First-principles data

r2SCAN meta-GGA predicts that Al on Ge's site at the Lomer edge dislocation in Ge (Fd-3m) (Burgers vector 1/2⟨110⟩, line along ⟨110⟩, glide plane (001), core structure: 5/7 ring, one defect per 16.1 Å of line) (remark: the crystal between the cell's cores is strongly sheared) has a d_NN(Al), bulk, q = -1 of 2.45 Å and a Löwdin atomic charge on Al in the bulk (q = -1) of 0.14 e.